First-principles data

crystal, system, method, remark, "transition-state energy relative to that on the clean surface, both referenced to the gas phase [eV]"
SiH(CH3)3* → Si(CH3)3* + H* on Ir(111) with 1.9 hfac ligands per nm² preadsorbed, "1.61 nm² cell, hfac: hexafluoroacetylacetonate", optB88-vdW//rev-vdW-DF2, the same calculation in rev-vdW-DF2 missed its lab check on clean surfaces' barriers; the clean surface's value is doubtful; the clean surface's cell may differ in width, -0.28
the reaction Ru(Me-amd)2(CO)2* → Ru(CH3NC(CH3)NCH2)(Me-amd)(CO)2* + H* on Ru(10-15) precovered with 5.9 Si per nm², "1.69 nm² cell, Me-amd: N,N'-dimethylacetamidinate", optB88-vdW//rev-vdW-DF2, the same calculation in rev-vdW-DF2 missed its lab check on clean surfaces' barriers; it binds differently on the clean surface, 2.93
reaction of adsorbed H2 with adsorbed F to give adsorbed HF and adsorbed H on Mo(321) pre-covered with 10.8 F atoms per nm², supercell area of 1.11 nm², rev-vdW-DF2, this method missed its lab check on clean surfaces' barriers; it binds differently on the clean surface, 1.15
elementary step CH3CH2I(ad) → CH2CH2I(ad) + H(ad) on acac-modified Rh(111) (ligand density 1.9 nm⁻²), "1.57 nm² cell, acac: acetylacetonate", optB88-vdW//rev-vdW-DF2, the same calculation in rev-vdW-DF2 missed its lab check on clean surfaces' barriers; the clean surface's cell may differ in width, 0.96